Computed values

| Formula | Case | Functional | Remark | Result |
|---|---|---|---|---|
| GaAlAs2 (P-4m2) with Se on 3.12% of the As sites (6.8×10²⁰ cm⁻³) | ordered alloy, periodic array of neutral dopants, at the undoped r2SCAN lattice, no spin-orbit coupling | LAK on r2SCAN geometries | not checked against measurements; the sampled k-points may miss some valleys | Fermi level position with respect to the conduction band edge (EF − Ec) 0.406 eV |
| F-43m AlP containing 3.8×10²⁰ cm⁻³ of Sn_Al defects (1.56% of Al sites) | without spin-orbit coupling, periodic arrangement of neutral dopant atoms, undoped bulk r2SCAN cell dimensions | r²SCAN | not checked against measurements | Fermi level position with respect to the conduction band edge (EF − Ec) 0.225 eV |
| R3m InGaZnO4 with 11.1% of the Zn atoms replaced by V (1.4×10²¹ cm⁻³) | crystalline, separate Ga and Zn layers, periodic dopants (q = 0), undoped r2SCAN cell, w/o SOC | TASK on r2SCAN geometries | not checked against measurements | Fermi energy above the conduction band edge for jellium doping of the pure host to the same electron density 1.261 eV |
| Ta_Mg-doped MgZnO2 (Pmc21) at 6.25% site fraction, 1.3×10²¹ Ta/cm³ | ordered alloy, periodic array of neutral dopants, at the undoped r2SCAN lattice, site symmetry 1, no spin-orbit coupling | HSE06 on r2SCAN geometries | not checked against measurements; another form is close in energy, and other methods may prefer it | Fermi level position with respect to the conduction band edge (EF − Ec) 0.736 eV |